{"compound": "Ti2Fe5GaB2 (titanium iron gallium boride)", "space_group": "P4/mbm, #127", "method": "r2SCAN", "Vzz at the Ti nucleus [×10²¹ V/m²]": 2.17, "electric field gradient asymmetry η at the titanium nucleus": 0.29, "absolute value of eQV_zz/h at the titanium nucleus [MHz]": 13.0, "frequency of the uppermost Ti NQR line [MHz]": 2.75, "Vzz at the Ga nucleus [×10²¹ V/m²]": 0.81, "electric field gradient asymmetry η at the gallium nucleus": 0.00}
{"compound": "CsKSnS3 (cesium potassium tin sulfide)", "space_group": "C2/m, #12", "method": "r2SCAN+rVV10", "Vzz at the Cs nucleus [×10²¹ V/m²]": 5.33, "electric field gradient asymmetry η at the cesium nucleus": 0.12, "absolute value of eQV_zz/h at the cesium nucleus [MHz]": 0.442, "frequency of the uppermost Cs NQR line [MHz]": 0.095, "Vzz at the K nucleus [×10²¹ V/m²]": -0.82, "electric field gradient asymmetry η at the potassium nucleus": 0.51}
{"compound": "Cs2KBi2Br9 (cesium potassium bismuth bromide)", "space_group": "P-3m1, #164", "method": "r2SCAN+rVV10", "Vzz at the Cs nucleus [×10²¹ V/m²]": 1.10, "electric field gradient asymmetry η at the cesium nucleus": 0.00, "absolute value of eQV_zz/h at the cesium nucleus [MHz]": 0.092, "frequency of the uppermost Cs NQR line [MHz]": 0.020, "Vzz at the K nucleus [×10²¹ V/m²]": -0.085, "electric field gradient asymmetry η at the potassium nucleus": 0.00}
{"compound": "LaScMg4 intermetallic", "space_group": "F-43m, #216", "method": "r2SCAN", "Vzz at the La nucleus [×10²¹ V/m²]": 0.00, "Vzz at the Sc nucleus [×10²¹ V/m²]": 0.00, "Vzz at the Mg nucleus [×10²¹ V/m²]": 0.40, "electric field gradient asymmetry η at the magnesium nucleus": 0.00, "absolute value of eQV_zz/h at the magnesium nucleus [MHz]": 1.93, "frequency of the uppermost Mg NQR line [MHz]": 0.579}
{"compound": "Pd3SbAs", "space_group": "C2/m, #12", "method": "r2SCAN", "Vzz at the Sb nucleus [×10²¹ V/m²]": -7.21, "electric field gradient asymmetry η at the antimony nucleus": 0.64, "absolute value of eQV_zz/h at the antimony nucleus [MHz]": 94.6, "frequency of the uppermost Sb NQR line [MHz]": 26.6, "Vzz at the As nucleus [×10²¹ V/m²]": -10.2, "electric field gradient asymmetry η at the arsenic nucleus": 0.20}
{"compound": "TaV5C3", "space_group": "C2/m", "method": "r2SCAN", "Vzz at the Ta nucleus [×10²¹ V/m²]": 40.9, "electric field gradient asymmetry η at the tantalum nucleus": 0.93, "absolute value of eQV_zz/h at the tantalum nucleus [MHz]": 3135, "frequency of the uppermost Ta NQR line [MHz]": 609}
{"compound": "Mg4TiNb3N8 (magnesium titanium niobium nitride)", "space_group": "R-3m, #166", "method": "r2SCAN", "Vzz at the Ti nucleus [×10²¹ V/m²]": -1.68, "electric field gradient asymmetry η at the titanium nucleus": 0.00, "absolute value of eQV_zz/h at the titanium nucleus [MHz]": 10.0, "frequency of the uppermost Ti NQR line [MHz]": 2.15, "Vzz at the Nb nucleus [×10²¹ V/m²]": -3.01, "electric field gradient asymmetry η at the niobium nucleus": 0.41}
{"compound": "C11H12ClNO4", "space_group": "P-1, #2", "method": "r2SCAN+rVV10", "Vzz at the N nucleus [×10²¹ V/m²]": 2.79, "electric field gradient asymmetry η at the nitrogen nucleus": 0.29, "absolute value of eQV_zz/h at the nitrogen nucleus [MHz]": 1.38, "frequency of the uppermost N NQR line [MHz]": 1.13, "Vzz at the Cl nucleus [×10²¹ V/m²]": 3.72, "electric field gradient asymmetry η at the chlorine nucleus": 0.96}
{"compound": "NiAlF5 (nickel aluminum fluoride)", "space_group": "Immm, #71", "method": "r2SCAN+U", "Vzz at the Ni nucleus [×10²¹ V/m²]": -8.94, "electric field gradient asymmetry η at the nickel nucleus": 0.04, "absolute value of eQV_zz/h at the nickel nucleus [MHz]": 35.0, "frequency of the uppermost Ni NQR line [MHz]": 17.5, "Vzz at the Al nucleus [×10²¹ V/m²]": -0.54, "electric field gradient asymmetry η at the aluminum nucleus": 0.95}
{"compound": "Rb2WO4", "space_group": "C2/m", "method": "r2SCAN", "Vzz at the W nucleus [×10²¹ V/m²]": -6.26, "electric field gradient asymmetry η at the tungsten nucleus": 0.66}
{"compound": "KNa2Mg2H7", "space_group": "I4/mmm", "method": "r2SCAN+rVV10", "Vzz at the K nucleus [×10²¹ V/m²]": 0.23, "electric field gradient asymmetry η at the potassium nucleus": 0.00, "absolute value of eQV_zz/h at the potassium nucleus [MHz]": 0.341, "frequency of the uppermost K NQR line [MHz]": 0.170, "Vzz at the Na nucleus [×10²¹ V/m²]": -0.78, "electric field gradient asymmetry η at the sodium nucleus": 0.00}
{"compound": "La5Ga2Sb (lanthanum gallium antimonide)", "space_group": "I4/mcm, #140", "method": "r2SCAN", "Vzz at the Sb nucleus [×10²¹ V/m²]": -3.30, "electric field gradient asymmetry η at the antimony nucleus": 0.00, "absolute value of eQV_zz/h at the antimony nucleus [MHz]": 43.4, "frequency of the uppermost Sb NQR line [MHz]": 13.0}